First-principles data

InAlGa₂P₄ (space group Amm2); DFT-PBEsol; formation energy: -0.38 eV atom⁻¹
Ca₄SeTe₃ (space group R3m); hybrid DFT (HSE06); formation energy: -1.66 eV atom⁻¹